First-principles data

DFT-r2SCAN gives BaIn2La in I4/mmm a density of 6.34 g/cm³, an energy above competing phases of 43 meV/atom, a cohesive energy of 3.26 eV/atom and a states at Fermi level of 0.47 per eV per atom.